| Compound | Space group | Functional | Result |
|---|---|---|---|
| B3CuIr4 | Pmmm, #47 | r²SCAN | number of 5d electrons per iridium atom in filled states 7.9; normalized first moment of the occupied Ir 5d projected density of states about EF -3.90 eV; number of 3d electrons per copper atom in filled states 9.7; normalized first moment of the occupied Cu 3d projected density of states about EF -2.55 eV; number of 2p electrons per boron atom in filled states 2.5; normalized first moment of the occupied B 2p projected density of states about EF -5.42 eV |
| Ag2In | I4/mmm, #139 | r²SCAN | number of 4d electrons per silver atom in filled states 9.8; normalized first moment of the occupied Ag 4d projected density of states about EF -5.19 eV; number of 5s electrons per indium atom in filled states 1.4; normalized first moment of the occupied In 5s projected density of states about EF -5.71 eV; number of 5p electrons per indium atom in filled states 2.5; normalized first moment of the occupied In 5p projected density of states about EF -3.39 eV |